r2SCAN+U predicts that Mn₃F₈ (manganese fluoride) (space group P1̄) has a maximum magnetic moment on an individual atom of 4.16 Bohr magnetons, a saturation magnetisation μ_0M_s of 1.02 T and an energy gain of the FM state over the most stable alternative spin configuration of 3 meV per magnetic atom.